r2SCAN on HSE06 geometries predicts that a complex of an yttrium atom occupying an aluminum lattice site and a carbon atom occupying an oxygen lattice site (YAl–CO) in alpha-aluminium oxide (charge -1, spin 1/2, about C1 symmetry, nucleus: Al with 5 O at 1.88 to 2.09 Å and 1 C at 1.96 Å, 1.96 Å from the atom with the most spin) (remark: the isotropic part lacks core polarization) has an isotropic ²⁷Al hyperfine coupling a of -24.8 MHz and an axial ²⁷Al hyperfine coupling b (A∥ = a + 2b) of 2.12 MHz.

DD-PBE0 on HSE06 geometries gives Ti on Al's site next to Y on Al's site in wurtzite AlN (space group P63mc) (charge -1, spin 1, about Cs symmetry, nucleus: Al with 4 N at 1.84 to 1.90 Å, 3.15 Å from the atom with the most spin, mean of 2 alike) (remark: the isotropic part lacks core polarization) an isotropic ²⁷Al hyperfine coupling a of 5.99 MHz and an axial ²⁷Al hyperfine coupling b (A∥ = a + 2b) of 0.61 MHz.